ScZr4N4 (No. 12), spin-orbit: if heavy by anisotropic Eliashberg theory in r2SCAN -> anisotropic Eliashberg Tc (r2SCAN, with any spin-orbit correction) 6.7 K